Calculated properties

r²SCAN+rVV10 predicts that a regular Si-O bond near the interface of Si4O5N2 on Si(001) (1.4 Å into the amorphous Si4O5N2 from interface 1, total charge 0, reaction: among the atoms of Si-O + HF, a step that breaks F-H and forms Si-F and O-H) (remark: one path at one site in one model; not checked against measurements) has an EIS relative to neutral site + HF(g) of -0.52 eV and a final-state energy on the reaction path, measured from the unreacted neutral site and isolated HF of -0.05 eV.